First-principles data

WC predicts that Au8CuSn2 (C2/m) (remark: doubtful: it includes the strain energy of another functional's geometry) has an E_form of -0.02 eV per atom.